Simulation summary

ordered NaCl$_{0.8}$Br$_{0.2}$ (C2/m), potassium-on-sodium substitution (K$_\text{Na}$) (site 3 of 3), 1 in 15 | r²SCAN | a 6.996 angstrom | unit-cell parameter b 4.042 angstrom | length of lattice vector c 16.65 angstrom | average distance from the dopant site to its 6 nearest neighbors 3.049 angstrom | relative change in mean atomic volume 2.789 %
C11b Cr2Al (I4/mmm), (100) surface, 8.9 Å film | LDA (remark: doubtful) | density of states N(E) averaged over approximately E$_F$ ± 0.2 eV 1.009 states/eV per atom
B11 TiCu(110) surface, 8.8 Å film | GGA-PBE | surface energy σ 1.8 J/m²
AlCu, film with its surfaces parallel to the (100) planes, about 9 Å thick, with Ni for the outermost Al | GGA-PBE | vacuum work function 4.2 eV